PBE0@PBE gives ordered Sn0.125Si0.875 (Cm) a computed band gap of 1.5 eV.

PET-MAD-S 1.6 (machine-learned potential) gives Na2AgCuI4 (P-42m) (remark: doubtful: the cell and its end members may not have kept one structure) an energy of mixing from Na3CuI4 and Ag3CuI4 in the P-43m structure of 6.577 meV/atom.

rigid-ion Morse (force field) predicts that ordered ZnSn0.5Si0.25Ge0.25O3 (R3) has a shear modulus (Hill average) of 101.9 GPa, a Young's modulus (Hill average) of 263.7 GPa, an elastic constant C11 of 365.7 GPa, an elastic constant C12 of 141.5 GPa, an elastic constant C13 of 134.8 GPa and an elastic constant C33 of 372.4 GPa.

PET-OMAD-S (machine-learned potential) predicts that the (010) surface of LiSrSb (Pnma) (4.7 Å film) has a surface energy of 0.7 J/m².

LDA gives ordered Ga0.5Al0.5Sb0.5As0.5 (Pm) (remark: doubtful: the gap is so narrow that the bands may be inverted) a hole mass (harmonic mean over directions) of 0.096 m_e.

PBE predicts that neutral antisite Ta on the W sublattice (TaW) in CsCl-type TaW (32-atom host supercell, W-rich regime) has a formation energy of 0.4 eV.

PBEsol predicts that the (100) facet of ordered Ta0.5Nb0.5N (Imm2) (7.3-Å-thick slab) has a density of states within about 0.2 eV of the Fermi level of 0.508 states/eV per atom.

PBE predicts that RhSi (P21/c) has a shortest distance between two atoms of 2.426 Å.

PET-MAD-S 1.6 (machine-learned potential) gives CuAl4 (Immm) a formation energy of 0.0 eV per atom.

LDA predicts that a freestanding sheet of ordered Zr0.75Ti0.25Se2 (Pmm2) (2 ML) (remark: doubtful) has an ionization energy of 5.6 eV.

r2SCAN+SOC gives the (010) facet of CaPtGa (Pnma) (6.6-Å-thick slab) a work function of 3.3 eV.

PBE predicts that a Zr-on-W substitution (ZrW) in Hf2Nb3WN6 (P3m1) (1/4 substitution) has a density of states within about 0.4 eV of the Fermi level of 0.299 states/eV per atom.

MACE-MPA-0 (machine-learned potential) gives a neutral Sb vacancy (VSb) in ordered Sb0.5As1.5In (P-6m2) (24-atom supercell, referenced to the pure elements) a formation energy of 0.9 eV.

r²SCAN gives the (10-11) facet of ilmenite CdTiO3 (R-3) (17.3-Å-thick slab) an electron affinity of 3.1 eV.

optB88-vdW gives As substituting for Te in Ca3CTe (Pm-3m) (25% As) a computed gap between filled and empty levels of 0.000 eV.

PBEsol gives NaTaO3 (Cmcm) a computed smallest direct gap of 4.012 eV. Measurements on NaTaO3 (perovskite, Pnma) find a band gap of 4.0 eV (powder, solid-state synthesis at 850 °C).

PBE+D3(BJ) predicts that a freestanding sheet of TiZrNTe2 (R3m) (1-layer) has a cleavage energy of 0.6 J/m².

PBEsol gives a neutral Ti vacancy (VTi) (next to 6 C) in Ti2CN (R-3m) (32-atom supercell, referenced to the pure elements) a formation energy of 8.2 eV.

PBE predicts that the (100) facet of Co2HfSi2 (I4/mmm) (3.7-Å-thick slab) has a surface energy of 2.3 J/m².

rev-vdW-DF2 gives Ge2As2Te5 (P-3m1) a lattice constant a of 4.144 Å and a lattice constant c of 16.71 Å. Experimentally, Ge2As2Te5 (P-3m1) has a = 4.084, c = 17.01 Å (trigonal).

PBE predicts that the (100) facet of Cu3Sn (Pmmn) (8.7-Å-thick slab) has a work function of 4.5 eV.

revPBE+D3(BJ) predicts that the (010) facet of BeZn2S2Se (Imm2) (22.2-Å-thick slab) (remark: doubtful: it includes the strain energy of another functional's geometry) has a surface energy of 0.8 J/m².

PBEsol predicts that Mo2RuIrO8 (P2/m) has a volume of 11 Å³ per atom.

r2SCAN+D3(BJ) gives a freestanding sheet of ordered InSe0.5S0.5 (R3m) (2 ML) (remark: doubtful) an electron affinity of 4.4 eV.

SevenNet-l3i5 (machine-learned potential) gives the (100) facet of IrCo2 (Immm) (6.4-Å-thick slab) a surface energy of 3.5 J/m².

optB88-vdW predicts that the (110) facet of chalcopyrite ZnSnAs2 (I-42d) (6.2-Å-thick slab) has an electron affinity of 4.7 eV.

LDA predicts that the (110) surface of In (Im-3m) (15.8 Å film) (remark: doubtful: it includes the strain energy of another functional's geometry) has a surface energy of 0.5 J/m². In experiments on In (I4/mmm), the mean surface energy is 0.63 J/m² (generally measured just below the melting point).

PET-OMat-S (machine-learned potential) gives a Sn-on-Pb substitution (SnPb) in Ag5Pb2O6 (P-31m) (1/4 substitution) a substitution energy of -2.0 eV.

PBEsol predicts that Ge3Si3N8 (P-6) has a lattice constant a of 7.832 Å and a lattice constant c of 2.993 Å.

PET-OMat-S (machine-learned potential) gives MgMn6SnGe5 (P-6m2) a shear modulus (Hill average) of 68.07 GPa, a Young's modulus (Hill average) of 167.9 GPa, a highest zone-centre vibration of the computed cell of 324.5 cm⁻¹, an energy of mixing from MgMn6Sn6 and MgMn6Ge6 in the P6/mmm structure of 21.61 meV/atom, a Poisson's ratio (Hill average) of 0.234 and a longitudinal speed of sound in a polycrystal of 5.210 km/s.

WC predicts that the (111) facet of L12 PtNi3 (Pm-3m) (8.4-Å-thick slab) has a density of states within about 0.2 eV of the Fermi level of 1.734 states/eV per atom, a spin polarisation near the Fermi level of -72.49 % and a largest spin moment on one atom of 0.769 μB.

rSCAN predicts that the (110) facet of antifluorite Li2S (8.1-Å-thick slab) has an electron affinity of 1.7 eV.